formula	symmetry	case	functional	remark	result
reaction CF* → C* + F* on Ru(0001) precovered with 3.9 CN per nm²	-	simulation cell of 1.02 nm² in the surface plane	rev-vdW-DF2	-	breaking C-F bond distance at the TS 1.83 angstrom; abs(ν_imag) at the TS, rigid slab 240 cm^-1; Bader charge on the adsorbate in the transition state (net) -0.83 e; zero-point energy correction to the forward activation energy -0.05 eV
amorphous InZnO_x (In/Zn = 2/1)	-	O atom (neighbours Zn at 1.98 Å (which has 5 O), In at 2.06 Å (5 O), In at 2.24 Å (6 O)), undefected host, quenched structure no. 3, broadening width 1 eV, energies corrected to reproduce the experimental peak in ZnO	LAK with a full core hole on r2SCAN geometries	not checked against measurements; a learned potential made the glass	oxygen K-edge photoabsorption cross section at peak 1 of 2 0.81 Mb; O K-edge XAS intensity at the top of peak 2 of 2 (as a cross section) 0.63 Mb
HfO₂	No. 29	C_O-Ta_Hf complex, charge 0, spin 1/2, on the O site with 3 Hf at a mean 2.10 Å, about C1 symmetry, nucleus: C with 1 Ta at 1.96 Å and 2 Hf at 2.23 to 2.24 Å, part of the defect and with the most spin	r2SCAN on HSE06 geometries	this charge is never the stable one; the electron may be partly the host's own	N↑ − N↓ in the atom's Voronoi cell 0.670 electrons
α-cristobalite SiO₂(101) slab with 4.9 single Si–OH groups per square nanometer of surface	-	reaction O-H* + SnCl4 → O-SnCl3* + HCl (first ligand exchange), periodic cell with a 1.63 nm² cross section	transition-state theory on HSE06-D3(BJ)//r2SCAN+rVV10 with a CCSD(T) cluster correction	r2SCAN+rVV10 missed its lab check on barriers	log10 of the pseudo-first-order rate constant (s⁻¹) for reaction of a free site with the gas at 1 Torr and 100 °C -3.7; log10 of the pseudo-first-order rate constant (s⁻¹) for reaction of a free site with the gas at 1 Torr and 200 °C -2.9; log10 of the pseudo-first-order rate constant (s⁻¹) for reaction of a free site with the gas at 1 Torr and 300 °C -2.3; log10 of the pseudo-first-order rate constant (s⁻¹) for reaction of a free site with the gas at 1 Torr and 400 °C -1.9; log10 k for the surface reaction of the adsorbed reactant (k in s⁻¹, 100 °C) 0.3; log10 k for the surface reaction of the adsorbed reactant (k in s⁻¹, 200 °C) 2.8
InP	-	P_In-Si_In complex, charge +2, spin 1/2, about Cs symmetry, nucleus: P with 1 Si at 2.28 Å and 2 In at 2.62 Å, with the most spin	DFT-HSE06	the isotropic part lacks core polarization	³¹P isotropic hyperfine interaction a_iso 755 MHz; dipolar ³¹P hyperfine coupling T (A∥ = A_iso + 2T) 120 MHz
4H-SiC	P63mc	Al on Si's site next to Cl on C's site, 4H polytype, charge 0, on the Si site with 4 C at 1.89 to 1.90 Å and the C site with 4 Si at 1.88 to 1.90 Å, atom: Al with 3 C at 1.91 Å and 1 Cl at 2.28 Å, part of the defect	DFT-r2SCAN	-	ground-state Bader charge of Al 2.29 e
SiO₂ on Si₀.₇₅Ge₀.₂₅(001) pseudomorphic to Si	-	Si atom (bonded to 3 Si at 2.32 to 2.36 Å and 1 Ge at 2.39 Å; 3.9 Å from the defect's centre; 6.3 Å into the Si0.75Ge0.25 from the interface) at a Ge vacancy (charge -1; spin moment 1 μB; 6.3 Å into the Si0.75Ge0.25 from the interface) in a stack	HSE06 ΔSCF	atoms' shifts narrowly missed their lab check; one small model of the interface; the alloy is an ordered stand-in; the mean of any spin-split line; the frozen core made Si's shifts 12% too large in test molecules	Si 2p core-level shift relative to the same atom in the defect-free structure -0.59 eV
aqueous conversion of [Zr(C4H5NO4)(OH)2(H2O)2] (distorted pentagonal bipyramidal, singlet, ligand bound by 1 amine N and 2 carboxyl O) to [Zr(C4H5NO4)(OH)2(H2O)] (octahedral, singlet, ligand bound by 1 amine N and 2 carboxyl O)	-	balanced by liquid water; ligand, in any protonation state: L-aspartate	r2SCAN-D4/SMD//B3LYP-D4 with no outer waters	not checked against measurements	change in standard Gibbs free energy at 25 °C -0.4 kJ mol⁻¹